SevenNet-l3i5 (machine-learned potential) predicts that Nb5WGa2 (space group P-4m2) has a bulk modulus B of 186 GPa.
GGA-PBEsol gives V$_3$Nb$_2$Ta$_2$C$_7$ (space group R$\bar{3}$m, #166) a bulk modulus B of 323 GPa.